Calculated properties

Within LDA, AlGaO3 (R3c) (+3.6% biaxial strain in the (0001) plane) is found to have a conduction-band effective mass of 0.32 m₀.
ordered Mg0.5Zn0.5O (Cm) was studied in r2SCAN, where its conduction-band effective mass equals 0.30 m₀.
Within PBE, Pb8Cd2S5Te5 (Cm) is found to have a conduction-band effective mass of 0.27 m₀.
monoclinic NiWO4 (+1.5% equibiaxial strain in (001)) was studied in r2SCAN, where its conduction-band effective mass equals 1.11 m₀.
WMoSeSTe2 (P3m1) (+1.6% [11-20] uniaxial strain) was studied in rev-vdW-DF2, where its conduction-band effective mass equals 0.89 m₀.
Li2Ag2SeTe (P4mm) was studied in PBEsol (remark: doubtful: the gap is so narrow that the bands may be inverted), where its conduction-band effective mass equals 0.07 m₀.
Within GFN1-xTB (tight binding), SnGeSi4N8 (Pm) is found to have a conduction-band effective mass of 1.51 m₀.
Within rev-vdW-DF2, SbFeO3 (P4mm) is found to have a conduction-band effective mass of 1.87 m₀.
LaYAl2O6 (I-42m) (-0.8% [100] uniaxial strain) was studied in r2SCAN, where its conduction-band effective mass equals 0.63 m₀.
YInAlN3 (P3m1) (-3% equibiaxial strain in (0001)) was studied in r2SCAN, where its conduction-band effective mass equals 0.46 m₀.
B2NP (Amm2) (at 1 GPa) was studied in optB88-vdW, where its conduction-band effective mass equals 0.44 m₀.
YLuTa2O8 (C2) (+2.4% equibiaxial strain in (001)) was studied in mBJ, where its conduction-band effective mass equals 2.01 m₀.
Within GFN1-xTB (tight binding), HfSi2N4 (Imma) (lattice parameters set to GeSi2N4 values) (remark: doubtful) is found to have a conduction-band effective mass of 0.97 m₀.
Within PBEsol+D3, Rb2AgInF6 (Fm-3m) is found to have a conduction-band effective mass of 0.45 m₀.
ZnSiN2 (P3m1) was studied in LDA, where its conduction-band effective mass equals 0.31 m₀.
Within PBEsol, Al5InN6 (P4/mmm) is found to have a conduction-band effective mass of 0.40 m₀.